Calculated properties

Compound	Symmetry	Case	experimental value	Theory	Remark	Result
Ca2MoO5	#5	(100) slab, 8.6 Å thick	-	MGGAC	-	calculated direct band gap 3.373 eV
HfZr2ZnO	#36	-	-	hybrid DFT (HSE06)	-	calculated E_gap 0.0 eV
YBiO4	#15	(010) slab, 5.5 Å thick	-	hybrid DFT (HSE06)	-	mean nearest-neighbour distance 2.019 Å; extent of the slab's atomic coordinates along the surface normal 4.784 Å; separation of the closest pair of atoms 1.981 Å
Ba5SnS6	#12	-	-	SOGGA	-	enthalpy of formation -1.8 eV per atom
Ge4Bi3InTe10	#6	neutral Ge vacancy defect (Vac_{Ge}) (site 3 of 4), 36-atom supercell, referenced to the pure elements	-	hybrid DFT (HSE06)	doubtful: it includes the strain energy of another functional's geometry	energy of formation 1.0 eV
Pt12CoNi2	#87	-	-	DFT (PBEsol)	-	magnetic moment per atom 0.4 Bohr magnetons per atom
Ca2Au3InGa4	#115	In-site Tl (Tl_{In}), substitution level 1/4	-	v2-sregTM	-	electronic density of states near the Fermi level (within about 0.4 eV) 0.382 states/eV per atom
Zn5Cd3Hg2Se2Te8	#6	-	-	r²SCAN0	doubtful: it includes the strain energy of another functional's geometry	ΔE_mix vs. R3m Cd4HgSeTe4 and R3m Zn4HgSeTe4 3.446 meV per atom
Ca2LaNbO6	#7	O-site Cl (Cl_{O}) (site 6 of 6), substitution level 1/24	-	r²SCAN+rVV10	-	cell spin magnetic moment 1 μ_B; maximum local spin moment 0.447 μ_B
Pd3Au3Cu2	#71	(100) slab, 7.8 Å thick	-	DFT (r2SCAN)	-	mean nearest-neighbour distance 2.629 Å; extent of the slab's atomic coordinates along the surface normal 5.956 Å; separation of the closest pair of atoms 2.556 Å
LaFeCN	#129	-	-	hybrid DFT (HSE06)	doubtful: it includes the strain energy of another functional's geometry	enthalpy of formation -0.2 eV per atom
Cu2GeSe3	P31m	Bi substituting for Ge, 1 in 6	-	DFT (PBEsol)	-	electronic density of states near the Fermi level (within about 0.4 eV) 0.389 states/eV per atom
Sc2AuAg3	#99	Sc-site W (W_{Sc}) (next to 9 Ag and 1 Au), substitution level 1/8	-	DFT (r2SCAN)	-	lattice parameter a 3.512 Å; c-axis length 8.831 Å; average distance from the dopant site to its 10 nearest neighbors 2.854 Å; relative change in mean atomic volume -1.782 %
SrCuAs	-	(11-20)-oriented film, ca. 8 Å thick, in the ordered crystal's own setting, outermost As sites occupied by Sb	-	DFT (PBEsol)	-	mean nearest-neighbour distance 2.609 Å; height difference Δz between the highest and lowest atoms 6.789 Å; substituent–host nearest-neighbor distance in the film 2.433 Å
MgCu4P2	P42/mnm	(001) surface, 9.3 Å film	-	HSEsol	-	electronic density of states near the Fermi level (within about 0.2 eV) 0.134 states/eV per atom
TlCu3Se2	#12	(100) slab, 13.8 Å thick	-	DFT (PBEsol)	doubtful: the gap is so narrow that the bands may be crossed or inverted	calculated E_gap 0.0 eV
CsTiTe2	#15	neutral Te-on-Ti antisite defect (Te_{Ti}), 32 atoms per supercell	-	hybrid DFT (HSE06)	-	calculated largest gap near E_F 1.515 eV; calculated highest occupied to lowest unoccupied eigenvalue gap 1.515 eV; cell spin magnetic moment 4 μ_B; maximum local spin moment 0.941 μ_B
NaBa3TaO6	#167	Ta-site Sb (Sb_{Ta}), substitution level 1/4	-	DFT (r2SCAN)	doubtful	ΔE_sub 5.1 eV
chalcopyrite CuInSe2	I-42d	Co substituting for In, 1 in 10	CuInSe2 (chalcopyrite, I-42d): band gap = 1.05 eV (p-type)	hybrid DFT (HSE06)	doubtful: the moment doesn't fit the electron count, so bands are partly filled on this k-mesh	calculated largest gap near E_F 0.772 eV; calculated highest occupied to lowest unoccupied eigenvalue gap 0.000 eV; cell spin magnetic moment 2.25 μ_B; maximum local spin moment 2.497 μ_B
V2TiMoS8	#25	neutral S vacancy defect (Va_{S}) (next to 2 Ti and 1 V), 24 atoms per supercell	-	DFT (r2SCAN)	-	electronic density of states near the Fermi level (within about 0.4 eV) 0.373 states/eV per atom; spin polarization ratio near the Fermi energy -4.61 %; cell spin magnetic moment 3.063 μ_B; maximum local spin moment 0.948 μ_B
CeCr2CSi2	#123	neutral Ce vacancy defect (Vac_{Ce}), 24 atoms per supercell	-	DFT (PBEsol)	-	electronic density of states near the Fermi level (within about 0.4 eV) 0.993 states/eV per atom
Y3Ru2Zn	#123	-	-	PET-OMat-S (machine-learned potential)	-	compression modulus 82 GPa
GaB2P3	#8	neutral B vacancy defect (Vac_{B}) (site 4 of 4), 24 atoms per supercell	-	hybrid DFT (HSE06)	doubtful: the cell, or its vacuum, may be too small for this result	calculated largest gap near E_F 1.339 eV; calculated highest occupied to lowest unoccupied eigenvalue gap 0.000 eV
V2WMoSi8	#10	vanadium-site Ti (Ti_{V}) (site 2 of 2), substitution level 1/4	-	BLYP	doubtful: it includes the strain energy of another functional's geometry	ΔE_sub -0.1 eV
Mn3Co	-	(0001)-oriented film, approx. thickness 8 Å, Ni instead of the outermost Co	-	DFT (PBEsol)	-	work function Φ 5.2 eV
Pd2Cu7AlSn2	#44	-	-	DFT (PBEsol)	-	electronic density of states near the Fermi level (within about 0.4 eV) 0.339 states/eV per atom; ΔE_mix vs. Imm2 Pd2Cu7Sn3 and Imm2 Pd2Cu7Al3 3.944 meV per atom
LiAgMoO4	I-4	(100) surface, 12.6 Å film	-	TM	-	calculated direct band gap 2.851 eV
Nb5Fe4Si4	I4/m	neutral Si vacancy, 26-atom cell	-	r²SCAN+rVV10	-	electronic density of states near the Fermi level (within about 0.4 eV) 0.576 states/eV per atom; spin polarization ratio near the Fermi energy -2.53 %; cell spin magnetic moment 18.48 μ_B; maximum local spin moment 2.641 μ_B
Sr2CdTeO6	#12	(010) slab, 11.5 Å thick	-	r²SCAN+D4	-	CBM depth below vacuum 4.4 eV
CaScAuTe3	#11	-	-	DFT (PBEsol)	-	lattice parameter a 7.973 Å; b 4.116 Å; c-axis length 9.878 Å; mass density 7.002 g/cm^3; mean nearest-neighbour distance 2.870 Å; conventional unit cell angle β 103.4 deg
Sc2Ti2Ge2N	#139	(100) slab, 8.0 Å thick	-	DFT-LDA	doubtful: it includes the strain energy of another functional's geometry	surface energy per unit area 1.9 J m-2
LiSrP	#194	(11-20) slab, 6.5 Å thick	-	TASK	-	CBM depth below vacuum 1.1 eV